Simulation summary

- Ag2CuTaTe4 (P-42m): DFT-r2SCAN (remark: without LO-TO splitting) maximum zone-center phonon frequency (no LO-TO splitting) 209 cm^-1
- ordered Sc0.2In0.6Ga0.2N (R3m): DFT-PBEsol (remark: without LO-TO splitting) maximum zone-center phonon frequency (no LO-TO splitting) 653 cm^-1